Li₄Cr₃Sn₂V₃O₁₆ (No. 1) by r²SCAN+U -> size of the spin moment per chromium atom with spin-orbit interaction included 2.40 Bohr magnetons
ScHfGa₆ (No. 123) by DFT-r2SCAN -> L* 83, a* coordinate in CIELAB color space 0.00, colour coordinate b* -3, C*_ab 3
Cu₂RhSn (No. 123) by DFT-r2SCAN -> formation energy per atom -0.15 eV atom⁻¹
Ba₂HgSbP (No. 11) by r²SCAN+rVV10 -> hull distance 12 meV atom⁻¹, cohesive energy 3.33 eV atom⁻¹, density 5.93 g/cm³, ΔE_f with SOC -1.044 eV atom⁻¹
Cu2U3S7 (P63) by r²SCAN shifted to the HSE06 gap -> calculated blueshift of the absorption onset from the bandgap 0.09 eV, threshold energy for direct absorption of 10 per micrometer 1.53 eV, direct-transition absorption coefficient α(589 nm) 21 per μm, theoretical maximum power conversion efficiency of a 0.5 μm thick solar cell from direct absorption 30.5 %
Cu₆ZnSi (No. 187) by DFT-r2SCAN -> Cu 3d PDOS at E_F (states/eV/Cu atom) 0.097, Zn 3d PDOS at E_F (states/eV/Zn atom) 0.006, Si 3p PDOS at E_F (states/eV/Si atom) 0.38
Sc₃Ni₂Cu (No. 123) by DFT-r2SCAN -> g(E_F) 0.68 per eV per atom
LiScP₂O₇ (No. 4) by DFT-r2SCAN -> electron effective mass along the b axis 4.7 m_0, effective electron mass m*_e (∥ [101]) 5.6 m_0, electron effective mass along a direction 20° from [10−1] 7.2 m_0
SrCa₂Se₃ (No. 164) by r²SCAN+rVV10 -> calculated bandgap energy 2.47 eV
Mg₅Ag₄Ga (No. 123) by DFT-r2SCAN -> n(Ag 4d) per atom summed over filled states 9.9, silver 4d band centre (filled states only, Fermi level at zero) -5.39 eV, n(Ga 4s) per atom summed over filled states 1.6, gallium 4s band centre (filled states only, Fermi level at zero) -6.15 eV, n(Ga 4p) per atom summed over filled states 3.1, gallium 4p band centre (filled states only, Fermi level at zero) -2.98 eV
Ti₁₂In₃Bi (No. 47) by DFT-r2SCAN -> plasma frequency 2.26 eV, r.m.s. Fermi speed 2.19 ×10⁵ m/s, λ × ρ_0 22.5 ×10⁻¹⁶ Ω m², minimum plasma frequency 2.22 eV, max. plasma freq. 2.31 eV, ρλ product along the best axis 21.1 ×10⁻¹⁶ Ω m²
HfRhBi (No. 216) by DFT-r2SCAN -> electron effective mass 0.23 m_0
Ba₃Mg₈Ag₃ (No. 71) by DFT-r2SCAN -> L* 87, a* coordinate in CIELAB color space 0.00, colour coordinate b* 7, C*_ab 7
YAgAu2Al2 (P-3m1) by DFT-r2SCAN -> plasma frequency 5.67 eV, r.m.s. Fermi speed 7.77 ×10⁵ m/s, λ × ρ_0 12.5 ×10⁻¹⁶ Ω m², minimum plasma frequency 4.41 eV, max. plasma freq. 6.20 eV, ρλ product along the best axis 11.0 ×10⁻¹⁶ Ω m²
Pd₄P (No. 6) by DFT-r2SCAN -> n(Pd 4d) per atom summed over filled states 9.2, palladium 4d band centre (filled states only, Fermi level at zero) -2.96 eV, n(P 3p) per atom summed over filled states 3.3, phosphorus 3p band centre (filled states only, Fermi level at zero) -5.84 eV
Y2NiB4O10 (P21/c) by r²SCAN+U -> modulus of elasticity in shear 126 GPa, E-modulus 314 GPa, Poisson coefficient 0.25, density 4.77 g/cm³, bulk modulus under hydrostatic loading 208 GPa, universal anisotropy index (5G_V/G_R + K_V/K_R − 6) 0.05
Na₂CuZnF₈ (No. 65) by DFT-r2SCAN -> Cu 3d PDOS at E_F (states/eV/Cu atom) 0.77, Zn 3d PDOS at E_F (states/eV/Zn atom) 0.67, F 2p PDOS at E_F (states/eV/F atom) 0.40
Mg₃Ag₂Bi (No. 123) by DFT-r2SCAN -> n(Ag 4d) per atom summed over filled states 9.9, silver 4d band centre (filled states only, Fermi level at zero) -5.47 eV, n(Bi 6s) per atom summed over filled states 1.9, bismuth 6s band centre (filled states only, Fermi level at zero) -11.20 eV, n(Bi 6p) per atom summed over filled states 3.9, bismuth 6p band centre (filled states only, Fermi level at zero) -3.14 eV
Ru3PdGa4 (Pmmm) by DFT-r2SCAN -> formation energy per atom -0.45 eV atom⁻¹
Cs₂Ac₂PuO₆ (No. 12) by r²SCAN+U -> valence band edge splitting ΔE_v between spin channels 1.05 eV, fully spin-polarised energy range at the bottom of the conduction band 0.79 eV
Zr₆CoRh₂ (No. 38) by DFT-r2SCAN -> net spin moment 0.00 μB per atom
Ca2Ni3IrSb4 (P-4m2) by DFT-r2SCAN -> unscreened free-electron (Drude) plasma energy 3.87 eV, minimum unscreened plasma energy over polarizations 2.99 eV, lowest plasmon excitation energy 15.73 eV, LSPR quality factor −ε′/ε″ (λ = 633 nm) 0.22, solar absorptance of an opaque sample 44 %, daylight transmission at 10 nm thickness 41 %
Sr3SiO (Pnma) by r²SCAN+rVV10 shifted to the HSE06 gap -> refractive index n (λ → ∞) 3.33, ε_∞ 11.1, refractive index n (λ = 589 nm) 3.48, optical anisotropy Δn in the long-wavelength limit 0.024, birefringence Δn at 589 nm 0.065, threshold energy for direct absorption of 1 per micrometer 0.75 eV
CsGaZrBr₆ (No. 163) by r²SCAN+rVV10 -> formation energy per atom -1.45 eV atom⁻¹